DFT results

* N dangling bond (backed by three Ga) with S in place of the N near the interface of Al2O3 on Al0.25Ga0.75N(0001), 1.2 Å into the Al0.25Ga0.75N from its (000-1) nitrogen-face interface with Al2O3 (interface 2): HSE06 (remark: one site in one model; shallow levels aren't counted) charge state stable throughout the band gap of Al0.25Ga0.75N 0.00 e